First-principles data

DFT (r2SCAN) run on amorphous InGaZnO4 generated with a cooling rate of 3 K/ps, O atom (bonded to 2 Ga and 2 Zn; 3.45 Å from the defect) at interstitial H (charge -1; as a hydroxyl; nearest metals Ga at 2.6 Å, Ga at 2.6 Å, Zn at 3.1 Å, Zn at 3.1 Å and Zn at 3.2 Å) (remark: such values missed their lab check; a learned potential made the glass; metals trap two of the electrons, and in HSE06 such forms are almost never as stable as charge +1; includes a lasting rearrangement of the glass) finished: quadrupole coupling C_Q of ¹⁷O = 2.83 MHz, field-gradient asymmetry η = 0.57